Q: What does rev-vdW-DF2 give for the band of the O-H stretch of OH bonded to Si (2 modes per cell) at the reacting site before the step O-H* + Si(nPr)Cl3 → O-Si(nPr)Cl2* + HCl on α-cristobalite SiO2(101) with 4.9 single silanols per nm² (1.6 nm² cell) (remark: such values missed their lab check in r2SCAN+rVV10)?
A: The harmonic freq. (intensity-weighted avg.) is 3622 cm^-1.

Task: estimate the ωB97M-V//PBE0-D3(BJ) result for the gas-phase reaction GaMe2(vinyl) → GaHMe2 + C2H2 (remark: not checked against measurements).
Answer: Δ‡H at 298 K (one step) 214.4 kJ mol⁻¹, activation Gibbs energy ΔG‡ at 298 K and 1 bar for a single step 219 kJ mol⁻¹, activation Gibbs energy ΔG‡ at 500 K and 1 bar for a single step 220 kJ mol⁻¹ and activation Gibbs energy ΔG‡ at 700 K and 1 bar for a single step 220 kJ mol⁻¹

Q: What does transition-state theory on optB88-vdW//r²SCAN+rVV10 (no better than guessing on published processes) give for the initial uptake of SiCl4 with no inhibitor on bare Si(100), with buckled dimers (p(2×2)) versus dried amorphous SiO2, with strained, exposed Si and 1.4 free OH per nm² (precursor at 10 Pa) (remark: r2SCAN+rVV10 missed its lab check on sticking probabilities; first steps on ideal surfaces, not a film's selectivity; one patch of a glass that a learned potential made; the limits are for a further step that takes 1 s or no time; the slab has a lower form; this approach missed its lab check on selectivity; uptake on bare Si may be too low)?
A: The lower bound on the number of orders of magnitude by which the uptake rate on bare Si exceeds that on dried SiO2 at 400 °C is 2.8, the lower bound on the number of orders of magnitude by which the uptake rate on bare Si exceeds that on dried SiO2 at 500 °C is 2.5, the lower bound on the number of orders of magnitude by which the uptake rate on bare Si exceeds that on dried SiO2 at 600 °C is 1.5, the upper bound of the log10 uptake rate on bare silicon relative to dried SiO2 at 400 °C is 4.4, the upper bound of the log10 uptake rate on bare silicon relative to dried SiO2 at 500 °C is 4.6 and the upper bound of the log10 uptake rate on bare silicon relative to dried SiO2 at 600 °C is 3.4.

Task: estimate the scalar-relativistic r²SCAN result for the Mn + Os system (two neutral atoms in free space) (lowest electronic state found, the interaction energy over the bare nuclei's repulsion) (remark: not checked against measurements).
Answer: V(r)/[Z₁Z₂e²/(4πε₀r)] at a separation of 0.3 Å 0.114, V(r)/[Z₁Z₂e²/(4πε₀r)] at a separation of 0.35 Å 0.0886, V(r)/[Z₁Z₂e²/(4πε₀r)] at a separation of 0.4 Å 0.0686, V(r)/[Z₁Z₂e²/(4πε₀r)] at a separation of 0.45 Å 0.0539, V(r)/[Z₁Z₂e²/(4πε₀r)] at a separation of 0.5 Å 0.0429 and V(r)/[Z₁Z₂e²/(4πε₀r)] at a separation of 0.6 Å 0.0279

Q: What does r²SCAN-D4//ωB97X-D3(BJ) give for dissociative electron attachment to gas-phase NiCl2(OH2) producing NiCl2⁻ and H2O (remark: not checked against measurements)?
A: The thermochemical threshold at 0 K is -1.91 eV.

Task: estimate the r²SCAN+rVV10 with HSE06 band edges result for Cr on Al's site in In3AlAs4 (P-43m) (an ordered alloy, in the growth that favours it most, with chemical potentials relative to the elements of -0.08 eV for Cr and -0.49 eV for Al) (remark: the defect may not keep this charge in a larger cell; not checked against measurements).
Answer: defect formation energy of the +2 charge state for EF at the valence band edge 1.65 eV

Q: What does TASK on r²SCAN geometries give for Be-doped ZnO (P63mc, 6.25% of Zn sites substituted, 2.6×10²¹ cm⁻³) (periodic array of neutral dopants, at the undoped r2SCAN lattice, no spin-orbit coupling) (remark: not checked against measurements)?
A: The host-band free-carrier count per dopant is 0.00.

Q: What does ωB97X-D3(BJ) give for the gas-phase ligand-exchange reaction GeCl4 + AlH3 → GeHCl3 + AlH2Cl?
A: The Al-Cl bond length in the second product (bond formed by the reaction) is 2.10 Å, the Al-Cl Mayer BO (bond formed, product 2) is 1.18 and the Hirshfeld partial charge q(Al) in the second product is 0.52 e.

Task: estimate the ωB97M-V/C-PCM//B3LYP-D4 result for the aqueous cleavage of the Si-O bond of Si(OH)3-OH by HF with H3PO4 (3 further explicit waters, etchant at 1 mol/L, its parts already together, associative path) (remark: this method missed its lab check; in ωB97M-V/SMD it lies below a neighboring minimum, so is no barrier from that side).
Answer: Gibbs free energy change from the isolated reactants to the second transition state (hydrogen transfer) at 25 °C 34.9 kJ mol⁻¹

Q: What does r²SCAN+rVV10 give for a surface Hf atom (bonded to 6 O, and to O of the adsorbate; 3.2 Å below the adsorbate-free surface's top heavy atom) beside reacted MeSO3H (split into CH3O3S (on Hf) and H (on O)) on non-crystalline HfO2 carrying 6.7 OH per nm² of surface (coverage 0.84 per nm²) (remark: one small patch, and a learned potential made the glass; other products may be lower)?
A: The minimum Hf–O bond length is 2.04 Å, the longest Hf–O bond length is 2.33 Å and the interatomic distance of the Hf-O bond (substrate to adsorbate) is 2.30 Å.

Task: estimate the rev-vdW-DF2 result for an adlayer of Cp on Ru(0001) (1.59 nm² cell).
Answer: Φ at 0.6 adsorbates per nm² 4.74 eV, average Bader charge per adsorbate at a coverage of 0.6 nm⁻² -0.31 e, Φ at 1.3 adsorbates per nm² 4.33 eV, average Bader charge per adsorbate at a coverage of 1.3 nm⁻² -0.36 e, Φ at 1.9 adsorbates per nm² 3.97 eV and average Bader charge per adsorbate at a coverage of 1.9 nm⁻² -0.41 e

Q: What does rev-vdW-DF2 give for the reaction MoOCl4(g) + 2 CH3OH(g) → Mo(s) + 2 HCHO(g) + 1/2 O2(g) + 4 HCl(g) (remark: this method missed its lab check, putting depositions too far uphill)?
A: The electronic energy of reaction is 5.55 eV, the Gibbs free energy change at 200 °C for gaseous reactants and products each at 1 bar is 2.75 eV, the Gibbs free energy change at 300 °C for gaseous reactants and products each at 1 bar is 2.28 eV and the Gibbs free energy change at 400 °C for gaseous reactants and products each at 1 bar is 1.81 eV.